Simulation summary

Task: estimate the HSE06 result for the plutonium ditelluride (001) surface in P4/nmm (slab thickness = 8.7 Å).
Answer: computed band gap 0.00 eV

Task: estimate the PBEsol result for the (100) surface of CaMgCu in P4/nmm (4.2 Å film).
Answer: computed band gap 0.00 eV

Task: estimate the PBEsol result for the Cr2 Ga4 Sc1 (101) surface in I4/mmm (slab thickness = 3.9 Å).
Answer: computed band gap 0.00 eV

Q: What does HSEsol give for the Ca2 O5 W1 (001) surface in C2 (slab thickness = 10.7 Å)?
A: The computed band gap is 5.06 eV.

Task: estimate the HSEsol+SOC result for the Cu2 Ge1 S1 Se2 (100) surface in Cmc2₁ (slab thickness = 17.3 Å).
Answer: computed band gap 1.28 eV

Q: What does LDA give for the Al6 Co1 Ga2 (100) surface in Immm (slab thickness = 8.2 Å)?
A: The computed band gap is 0.00 eV.

Task: estimate the HSE06 result for the Ba2 H2 Te1 (100) surface in I4/mmm (slab thickness = 13.0 Å).
Answer: computed band gap 1.01 eV

Q: What does HSE06 give for Br1 F1 N2 Sr4 in C2/m?
A: The computed band gap is 2.67 eV.